- ordered GeS$_{0.5}$Te$_{0.5}$ (space group Cm, no. 8): LDA volume per atom 22.3 A^3/atom